r²SCAN+rVV10 predicts that amorphous As22In17S49Se12 (remark: a learned potential made the glass) has a mass per unit volume of 3.928 g/cm^3, an elastic modulus of 25.8 GPa, a CN_avg of 3.03, an average bond length of 2.473 Å and a per-atom formation energy of -0.286 eV/atom.

r2SCAN meta-GGA gives amorphous Fe76Si14B10 alloy (remark: a learned potential made the glass) a mass per unit volume of 7.035 g/cm^3, a CN_avg of 12.3, an average bond length of 2.519 Å and a per-atom formation energy of -0.0381 eV/atom.

r²SCAN with HSE06's shift gives amorphous Ge42As21Te37 (remark: a learned potential made the glass; this method failed a lab check: Tauc gap, between like materials) a calculated Tauc gap of 0.461 eV.

r2SCAN meta-GGA gives amorphous Zr55Nb36B9 alloy (remark: a learned potential made the glass) a mass per unit volume of 7.046 g/cm^3, a CN_avg of 12.2, an average bond length of 3.063 Å and a per-atom formation energy of 0.0691 eV/atom.

r²SCAN with HSE06's shift predicts that a-SiO1.581N0.279 (remark: a learned potential made the glass) has a calculated Tauc gap of 6.74 eV and a refractive index at 633 nm of 1.566.

r2SCAN meta-GGA predicts that amorphous 50HfO2-27WO3-23BaO (mol%) (remark: a learned potential made the glass) has a static dielectric constant of 14.1.

r²SCAN+D3 gives a-As16Se84 (remark: a learned potential made the glass) a ΔE_form of 0.0501 eV/atom.

r2SCAN meta-GGA predicts that amorphous Sn43In26Al20Zn11 oxide (remark: a learned potential made the glass) has a static dielectric constant of 13.8.

r²SCAN+rVV10 gives a-As43Si26Te31 (remark: a learned potential made the glass) a mass per unit volume of 4.408 g/cm^3, an elastic modulus of 24.8 GPa, a CN_avg of 2.96, an average bond length of 2.489 Å and a per-atom formation energy of 0.0590 eV/atom.

r²SCAN+rVV10 gives amorphous Al35Hf23Y23Ti19 oxide (remark: a learned potential made the glass) a mass per unit volume of 5.475 g/cm^3, an elastic modulus of 135 GPa, an average number of nearest neighbors per cation of 5.70, an average bond length of 2.049 Å and a per-atom formation energy of -3.52 eV/atom.

r2SCAN meta-GGA predicts that amorphous Zn69In17W14 oxide (remark: a learned potential made the glass) has a static dielectric constant of 15.5.

r²SCAN+rVV10 predicts that amorphous B40H31N29 at 2.009 g/cm³ (remark: a learned potential made the glass) has an elastic modulus of 154 GPa, a CN_avg of 3.70, an average bond length of 1.545 Å, a per-atom formation energy of -0.577 eV/atom and a pressure (p) of 4.7 GPa.

r²SCAN with HSE06's shift gives amorphous 86.4SiO2-7.4B2O3-6.2Y2O3 (mol%) (remark: a learned potential made the glass) a calculated Tauc gap of 6.93 eV and a refractive index at 633 nm of 1.536.

HSE06 hybrid DFT gives amorphous 45.5La2O3-36.4Al2O3-18.2SiO2 (mol%) (remark: a learned potential made the glass) a calculated electronic band gap taking tail states into account of 5.31 eV.

r²SCAN with HSE06's shift gives amorphous Al45Si39B16 oxynitride with 44% N (remark: a learned potential made the glass) a calculated Tauc gap of 5.16 eV and a refractive index at 633 nm of 1.793.

r²SCAN with HSE06's shift predicts that amorphous As40Ge22Se38 (remark: a learned potential made the glass; this method failed a lab check: Tauc gap, between like materials) has a calculated Tauc gap of 1.11 eV.

r²SCAN with HSE06's shift gives amorphous 30.7La2O3-41.8SiO2-27.5HfO2 (mol%) (remark: a learned potential made the glass) a calculated Tauc gap of 5.91 eV and a refractive index at 633 nm of 1.895.

r²SCAN with HSE06's shift gives a-LaHfOxNy (La:Hf = 95:5, O:N = 57:43) (remark: a learned potential made the glass) a calculated Tauc gap of 2.76 eV and a refractive index at 633 nm of 2.442.

r2SCAN meta-GGA predicts that amorphous 62HfO2-31GeO2-7SiO2 (mol%) (remark: a learned potential made the glass) has a static dielectric constant of 13.0.

r2SCAN meta-GGA predicts that amorphous 53.8Al2O3-38.5MgO-7.7SiO2 (mol%) (remark: a learned potential made the glass) has a static dielectric constant of 8.67.

r²SCAN with HSE06's shift predicts that amorphous Al58Zr23B19 oxide (remark: a learned potential made the glass) has a calculated Tauc gap of 5.61 eV and a refractive index at 633 nm of 1.813.

r²SCAN with HSE06's shift gives a-Sb25As5Te45S25 (remark: a learned potential made the glass; this method failed a lab check: Tauc gap, between like materials) a calculated Tauc gap of 0.785 eV.

r²SCAN+rVV10 predicts that amorphous 37BaO-31TiO2-19HfO2-13SiO2 (mol%) (remark: a learned potential made the glass) has a mass per unit volume of 5.215 g/cm^3, an elastic modulus of 66.6 GPa, an average number of nearest neighbors per cation of 6.05, an average bond length of 2.335 Å and a per-atom formation energy of -3.39 eV/atom.

r²SCAN with HSE06's shift gives amorphous 78SiO2-22B2O3 (mol%) (remark: a learned potential made the glass) a calculated Tauc gap of 8.38 eV and a refractive index at 633 nm of 1.455.